Computed values

Q: What does HISS give for a silicon vacancy near the interface between SiO<sub>2</sub> and Si<sub>0.75</sub>Ge<sub>0.25</sub>(001) strained to the Si lattice (in the Si<sub>0.75</sub>Ge<sub>0.25</sub>, 0.6 Å away from interface 2, site bonded to 2 oxygen and 2 silicon atoms) (remark: one site in one model; a metastable level in HSE06; includes a wider rearrangement of the stack; not converged with the cell's size; the same calculation in HSE06 missed its lab check)?
A: The trap energy E<sub>T</sub> − E<sub>V</sub> for the -1/-2 transition, with respect to the Si<sub>0.75</sub>Ge<sub>0.25</sub> valence band is 1.11 eV.

Task: estimate the TASK result for interstitial H near the Si<sub>0.75</sub>Ge<sub>0.25</sub>/Si(001) heterointerface, Si<sub>0.75</sub>Ge<sub>0.25</sub> coherent with the Si substrate (1.3 Å from interface 1 inside Si<sub>0.75</sub>Ge<sub>0.25</sub>, charge-dependent bonding: 2 Si at +1, 1 Si at -1) (remark: one site in one model; a metastable level in HSE06; the same calculation in HSE06 missed its lab check).
Answer: trap energy E<sub>T</sub> − E<sub>V</sub> for the 0/-1 transition, with respect to the Si<sub>0.75</sub>Ge<sub>0.25</sub> valence band 0.30 eV